First-principles data

1. a-SiO₂ (4.1 OH/nm²), band of the bend of OH bonded to Si (mixed with the Si-O stretch of OH bonded to Si; the 3rd highest in wavenumber of 3 such; one mode per cell) at the reacting site after the step O-H* + SiMe3(NC4H8) → O-SiMe2(NC4H8)* + CH4, in-plane cell area of 1.5 nm²: rev-vdW-DF2 (remark: such values missed their lab check in r2SCAN+rVV10; one small patch, and a learned potential made the glass; the product may have lower forms) harmonic frequency 1056 cm-1